MgIn12Sn6 in R-3 by r2SCAN → average volume per atom 27.3 Å^3/atom